| formula | case | functional | result |
|---|---|---|---|
| gaseous Ga(OH) | name: hydroxogallium | ωB97M-V//ωB97X-D3(BJ) | contribution of gallium 4s atomic orbitals to the molecular orbital that loses an electron on vertical ionization 49 %; contribution of oxygen 2p atomic orbitals to the molecular orbital that loses an electron on vertical ionization 35 %; contribution of gallium 4p atomic orbitals to the molecular orbital that loses an electron on vertical ionization 11 %; RMS radius of the vertically ionized orbital 1.7 Å |
| gaseous GaFI | name: fluoroiodogallium | ωB97M-V//ωB97X-D3(BJ) | contribution of gallium 4s atomic orbitals to the molecular orbital that loses an electron on vertical ionization 37 %; contribution of iodine 5p atomic orbitals to the molecular orbital that loses an electron on vertical ionization 33 %; contribution of gallium 4p atomic orbitals to the molecular orbital that loses an electron on vertical ionization 16 %; contribution of fluorine 2p atomic orbitals to the molecular orbital that loses an electron on vertical ionization 8 %; fraction of the orbital vacated by vertical ionization not spanned by the occupied free-atom shells 6 %; RMS radius of the vertically ionized orbital 2.1 Å |